DFT results

- Fe₂Pt₃Al [#65], neutral Al vacancy defect (VAl), 36-atom cell, μ_i = μ_i(pure element): DFT-PBEsol ΔE_f 2.5 eV
- Sc₃Mo₄ [#139], (101) surface plane, 9.4 Å slab: DFT-r2SCAN surface formation energy 2.2 J/m2
- ScFe₈Al₃ [#156], Ga-on-Al substitution (GaAl) (next to 4 Al and 12 Fe), 1 of 9 replaced: DFT-r2SCAN average DOS within approximately ±0.4 eV of the Fermi level 0.663 states/eV per atom, degree of spin polarisation around E_F -31.38 %, total spin moment m_s of the cell 54.77 μ_B, maximum atom-resolved spin moment 2.570 μ_B
- Zr6CN2 [P-31m]: TM average DOS within approximately ±0.4 eV of the Fermi level 0.808 states/eV per atom
- Ga₅Al₂Sb₇ [#119], Te-on-Sb substitution (TeSb) (site 4 of 4), 1 of 14 replaced: PET-OMAD-S+D3(BJ) (machine-learned potential) substitution energy E_sub -0.1 eV
- Rh₇Sn [#225], Ge-on-Sn substitution (GeSn), 1 of 4 replaced: DFT-r2SCAN a 7.690 Å, average distance from the dopant site to its 12 nearest neighbors 2.676 Å, ΔV_atom/V_atom -1.091 %
- Sc₂C (discandium carbide) [#164], (101̄0) surface plane, 11.4 Å slab: MS-PBEl average DOS within approximately ±0.2 eV of the Fermi level 0.924 states/eV per atom
- KNaLiAu₃P₂ [#160]: DFT-PBEsol ΔH_f -0.4 eV per atom
- Ba₅Bi₂O₂ [#12], (010) surface plane, 8.3 Å slab: DFT-HSE06 CBM depth below vacuum 2.2 eV
- Mg₄Ag₂Cu [#166], neutral Mg vacancy defect (VMg) (13-fold site), 28-atom cell, μ_i = μ_i(pure element): DFT-r2SCAN ΔE_f 1.2 eV
- AgCu₂GaS₄ [#31]: DFT-r2SCAN average volume per atom 19 Å3/atom
- TiNi₂Cu [#59], (100) surface plane, 8.3 Å slab: HSE12s calculated VBM–CBM gap 0.0 eV
- 3R-niobium diselenide, Bi-on-Se substitution (BiSe) (site 1 of 2), 1 of 32 replaced: r²SCAN+SOC (remark: doubtful: it includes the strain energy of another functional's geometry) substitution energy E_sub 1.7 eV
- TiNb₂Ru₆Al₃ [#71], (001) surface plane, 12.9 Å slab: DFT-PBEsol surface formation energy 2.7 J/m2
- Cu₇Si [#225]: r²SCAN+SOC average DOS within approximately ±0.4 eV of the Fermi level 0.265 states/eV per atom
- In₂GaPSb₂ [#119]: PET-MAD-S 1.6 (machine-learned potential) Voigt–Reuss–Hill shear modulus 25.74 GPa, Hill Young's modulus E_H 66.04 GPa, elastic stiffness c11 89.30 GPa, elastic stiffness c12 22.58 GPa, elastic stiffness c13 39.73 GPa, elastic stiffness c33 73.76 GPa
- Cs2HfBrCl4I [I4mm]: PET-OMat-S+D3(BJ) (machine-learned potential) elastic-constant Debye temperature T_D 120.3 K
- Zr₅NbC₅ [#12], (100) surface plane, 4.9 Å slab: r²SCAN+SOC work function φ 3.4 eV
- Ag₂SnSe₃ [#36]: r²SCAN+D3(BJ)-ATM (remark: doubtful: the gap is so narrow that the bands may be inverted) hole conductivity effective mass (directional harmonic mean) 0.218 m₀
- TiSbTe [#71]: PET-MAD-S 1.6 (machine-learned potential) average volume per atom 24 Å3/atom
- Mg₂AgInS₄ [#8], (010) surface plane, 10.1 Å slab: HSEsol calculated VBM–CBM gap 2.2 eV
- HfTaS₂Se₂ [#12]: HSE06+D3(BJ) (remark: doubtful: it includes the strain energy of another functional's geometry) ΔH_f -1.3 eV per atom
- TaWS4 [Pmmn]: r²SCAN+D3(BJ) average volume per atom 19 Å3/atom
- Mg₃Ag₄Al [#139], Cd-on-Mg substitution (CdMg) (14-fold site), 1 of 15 replaced: DFT-r2SCAN average DOS within approximately ±0.4 eV of the Fermi level 0.226 states/eV per atom